Calculated properties

Compound  Space group  Functional  Result
tetragonal Rb<sub>2</sub>WI<sub>2</sub>Cl<sub>4</sub>  I4/mmm, tetragonal  r²SCAN+U+rVV10  in-plane (ab) hole effective mass 2.3 m0; hole effective mass along [001] 1.9 m0
MnV4O12  C2  r²SCAN+U  B/G 2.01; longitudinal wave velocity 5.38 km/s; shear sound velocity 2.94 km/s; Debye sound velocity v<sub>D</sub> 3.28 km/s; T<sub>D</sub> 410 K; minimum lattice thermal conductivity κ<sub>min</sub> 1.1 W/mK
K3NaVBr6  R-3m  r²SCAN+U+rVV10 shifted to the HSE06 gap  zero-frequency electronic refractive index 1.68; ε<sub>inf</sub> 2.84; index of refraction at 589 nm 1.71; double refraction at long wavelengths 0.001; optical birefringence at 589 nm 0.002; reciprocal dispersive power 33
hexagonal Ti<sub>2</sub>N<sub>2</sub>S  P6<sub>3</sub>/mmc, hexagonal  DFT-r2SCAN  threshold photon energy ħω_ib for interband absorption 1.10 eV; absorptance averaged over the solar spectrum in the opaque limit 61 %; visible transmittance T<sub>vis</sub> at a film thickness of 10 nm 32 %; hyperbolic window width 0.00 eV; average interband ε₂ between 800 and 2500 nm 0.94
hexagonal Zr<sub>2</sub>Mn<sub>3</sub>Ru  P6<sub>3</sub>/mmc, hexagonal  DFT-r2SCAN  largest spin magnetic moment in an atom-centered sphere 3.20 μB; total energy of the lowest non-AM ordering minus that of the lowest AM ordering -24 meV per magnetic atom
Y2ZrNbN4  P2/m  DFT-r2SCAN  reflectivity at 450 nm 21 %; reflectivity at 550 nm 58 %; reflectivity at 633 nm 69 %; reflectivity at 650 nm 71 %
trigonal Rb<sub>3</sub>TlCu<sub>2</sub>F<sub>9</sub>  P-3m1, trigonal  DFT-r2SCAN  magnetic moment 0.0 μB per atom
hexagonal Ti<sub>4</sub>AlCO<sub>2</sub>  P6<sub>3</sub>/mmc, hexagonal  DFT-r2SCAN  Ti 3d orbital occupancy per atom 2.7; occupied Ti 3d band center relative to the Fermi level -2.72 eV; Al 3p orbital occupancy per atom 2.3; occupied Al 3p band center relative to the Fermi level -2.97 eV; C 2p orbital occupancy per atom 3.3; occupied C 2p band center relative to the Fermi level -4.22 eV
rhombohedral Zn<sub>3</sub>GaAlSe<sub>6</sub>  R3, rhombohedral  DFT-r2SCAN  magnitude of C<sub>Q</sub>(Ga) 5.94 MHz; frequency of the uppermost Ga NQR line 2.97 MHz; electric field gradient V<sub>zz</sub> at Al 0.159 ×10²¹ V/m²; η<sub>Q</sub>(Al) 0.00; magnitude of C<sub>Q</sub>(Al) 0.565 MHz; frequency of the uppermost Al NQR line 0.170 MHz
W2RhPt  Pmm2  DFT-r2SCAN  11 component of the elastic stiffness tensor in Voigt notation 615 GPa; 12 component of the elastic stiffness tensor in Voigt notation 171 GPa; 13 component of the elastic stiffness tensor in Voigt notation 175 GPa; 22 component of the elastic stiffness tensor in Voigt notation 626 GPa; 23 component of the elastic stiffness tensor in Voigt notation 202 GPa; 33 component of the elastic stiffness tensor in Voigt notation 548 GPa
tetragonal Cs<sub>2</sub>PbCrBr<sub>6</sub>  I4/mmm, tetragonal  DFT-HSE06  calculated energy band gap 1.2 eV
Pd14FeNb  P4/mmm  DFT-r2SCAN  average partial charge on niobium by Bader partitioning 1.58 e; average partial charge on iron by Bader partitioning 0.88 e; average partial charge on palladium by Bader partitioning -0.18 e
CoTcO4Br  P-1  r²SCAN+U+rVV10  electron effective mass m* 18.00 m0
Ca5Cu2N4  P4/ncc  DFT-r2SCAN  mean Bader basin volume V<sub>Bader</sub> of Ca 14.4 Å³; mean Bader basin volume V<sub>Bader</sub> of Cu 23.3 Å³; mean Bader basin volume V<sub>Bader</sub> of N 19.3 Å³
Li2MgNiF6  R3  r²SCAN+U  formation energy from the elements -3.1 eV/atom
monoclinic TlH<sub>2</sub>Br<sub>3</sub>  C2/c, monoclinic  DFT-HSE06  calculated direct band gap 4.78 eV; calculated E<sub>g</sub> (with SOC) 4.30 eV; calculated direct band gap with SOC 4.45 eV
trigonal RbSrBiBr<sub>6</sub>  P-31c, trigonal  r²SCAN+rVV10  electric field gradient V<sub>zz</sub> at Br 20.0 ×10²¹ V/m²; η<sub>Q</sub>(Br) 0.36; magnitude of C<sub>Q</sub>(Br) 150 MHz; frequency of the uppermost Br NQR line 76.4 MHz
Nb5In  P4/mmm  DFT-r2SCAN  reflectivity at 450 nm 57 %; reflectivity at 550 nm 58 %; reflectivity at 633 nm 61 %; reflectivity at 650 nm 62 %
Sc4Mg5Ni2  P2/m  DFT-r2SCAN  46 component of the elastic stiffness tensor in Voigt notation -3.2 GPa
rhombohedral Sc<sub>8</sub>AsSe<sub>3</sub>S<sub>4</sub>  R-3m, rhombohedral  DFT-r2SCAN  CIELAB lightness 64; colour parameter a* 16; yellowness (b*) 25; metric chroma C*<sub>ab</sub> 30
triclinic RbCON<sub>4</sub>H  P-1, triclinic  r²SCAN with spin–orbit coupling  r2SCAN band gap with spin-orbit coupling 4.16 eV
NaYP2O7  P2_1  DFT-r2SCAN  44 component of the elastic stiffness tensor in Voigt notation 15.0 GPa; 55 component of the elastic stiffness tensor in Voigt notation 20.7 GPa; 66 component of the elastic stiffness tensor in Voigt notation 47.1 GPa; 15 component of the elastic stiffness tensor in Voigt notation -10.3 GPa; 25 component of the elastic stiffness tensor in Voigt notation -4.3 GPa; 35 component of the elastic stiffness tensor in Voigt notation -14.0 GPa
trigonal NaTlPuCl<sub>6</sub>  P-31c, trigonal  r²SCAN+rVV10 shifted to the HSE06 gap  zero-frequency electronic refractive index 1.85; ε<sub>inf</sub> 3.43; index of refraction at 589 nm 1.99; double refraction at long wavelengths 0.042; optical birefringence at 589 nm 0.194; direct absorption edge (α = 1 μm⁻¹) 2.00 eV
trigonal HfNb<sub>3</sub>V<sub>8</sub>  P3m1, trigonal  DFT-r2SCAN  imaginary part of the interband dielectric function at 3 eV 20; imaginary part of the interband dielectric function at 5 eV 11